First-principles data

With r²SCAN, we obtain for the O-C pair (O_{i}–C_{i}) in 4H-SiC (4H polytype, charge -2, C1 symmetry, local vibrational mode: the 4th highest of 4 found about its light atoms, in a phonon gap) (remark: its lab check passed, but had no case like this) a change in harmonic wavenumber when the defect's carbon-12 atom is replaced by carbon-13 of -2.1 cm^-1 and a Δω_harm (¹⁶O → ¹⁸O at the defect O) of -1.3 cm^-1.

With r²SCAN, we obtain for fcc Cu Σ27 (115)[1-10] STGB with F (substituting for Cu, 3.01 solute atoms per nm²) (remark: may depend on the cell's size; the solute changed the boundary's structure) a minimum F-Cu distance of 2.03 Å, a shortest fluorine-fluorine distance of 2.53 Å, a Bader partial charge on the F solute of -0.74 e and a change in grain boundary normal expansion with respect to the clean boundary of -0.02 Å.

With r²SCAN+rVV10, we obtain for the reaction O-Cu(dmap)* + H2 → O-CuH* + Hdmap (co-reactant's ligand exchange; following O-H* + Cu(dmap)2 → O-Cu(dmap)* + Hdmap; the grafted Cu is bonded to one O and one OH of the surface; dmap = 1-dimethylamino-2-propoxo) on alpha-cristobalite SiO2 (101) surface, single silanol coverage 4.9 /nm² (1.63 nm² cell) (remark: the reference surface relaxed to a lower form) a Cu-H bond length of the newly formed bond in the product of 1.50 Å.

With r²SCAN on r²SCAN+rVV10 geometries, we obtain for chlorine-doped 2H-MoS2 (P63/mmc) at a doping level of 3.7×10²⁰ atoms/cm³ (1% S-site substitution) (bulk layered crystal, periodic array of neutral dopants, at the undoped r2SCAN+rVV10 lattice, site symmetry m, no spin-orbit coupling) (remark: not checked against measurements; another form is close in energy, and other methods may prefer it) a dopant-induced energy shift of the lowest level arising from conduction-band-edge splitting in the majority-spin channel of -0.032 eV, a spectral weight of the lowest majority-spin level of the split conduction band minimum of 51 %, a ΔE on doping (2nd-lowest sublevel of the split CB edge, majority spin) of 0.015 eV and a percentage spectral weight of the second-lowest split CBM level, majority-spin channel of 34 %.

Calculations on Hf diffusing by the vacancy mechanism in ScAl3 in Pm-3m (starting from Hf on Al's site and a vacancy of Al, whose lowest pair has Hf moved to Sc's site) with optB86b-vdW on r²SCAN geometries (remark: not checked against measurements; an upper bound; activation energies built on it missed their lab check) yield an Em (3D) of 1.26 eV and a highest saddle-point energy for solute jumps, relative to the most stable solute–vacancy pair of 0.82 eV.

With r²SCAN on HSE06 geometries, we obtain for Pt at an interstitial site (Pt_{i}) in GaAs (charge +1, spin 1/2, about C1 symmetry, nucleus: Ga with 4 As at 2.41 to 2.75 Å and 1 Pt at 2.49 Å, 2.75 Å from the atom with the most spin) a spin-up minus spin-down electron count in the atom's Voronoi cell of 0.003 electrons.

With HISS, we obtain for Ge on Si's site next to Te on Si's site in diamond cubic Si in Fd-3m (net spin 0 μB at charge +2 and 1 μB at charge +1) (remark: such values missed their lab check) a vertical luminescence energy for conduction-band electron capture, initial defect charge +2 of 0.36 eV, a vertical optical ionization energy, electron to the conduction band, initial charge state +1 of 0.42 eV, a vertical luminescence energy for valence-band hole capture, initial defect charge +1 of 1.00 eV and a vertical valence-band-to-defect transition energy, initial charge +2 of 1.06 eV.

Calculations on an O atom (of a hydroxyl; neighbours Zn at 1.96 Å (which has 4 O), Zn at 2.13 Å (5 O); H at 0.970 Å; 0.97 Å from the defect) at interstitial H (charge -1; as a hydroxyl; nearest metals Zn at 2.3 Å, Zn at 2.4 Å, Ga at 2.5 Å, Ga at 2.6 Å and Zn at 2.7 Å) in a-InGaZnO (In:Ga:Zn = 2:3:1) with LAK ΔSCF on r²SCAN geometries (remark: a learned potential made the glass; metals trap two of the electrons, and in HSE06 such forms are almost never as stable as charge +1; without the cell's charged background, about 0.2 eV higher per unit of positive charge) yield a core-electron binding energy shift ΔCEBE of O 1s from the O mean in the defect-free film of 0.40 eV.